Calculated properties

At the transition-state theory on HSE06-D3(BJ)//r2SCAN+rVV10 level, the reaction SiH3CH3(g) → SiH2CH3* + H* (dissociative adsorption; SiH2CH3 goes to the Si rest atom and H to the Si adatom) at an adatom and the nearest rest atom (bare Si and bare Si) on clean Si(111)-2x2, adatom model (1.54 nm² supercell) (remark: r2SCAN+rVV10 missed its lab check on barriers) shows a log₁₀ of the first-order rate constant for reaction from the adsorbed state, in s⁻¹, at 800 °C of 8.3 and a log₁₀ of the first-order rate constant for reaction from the adsorbed state, in s⁻¹, at 1000 °C of 8.8.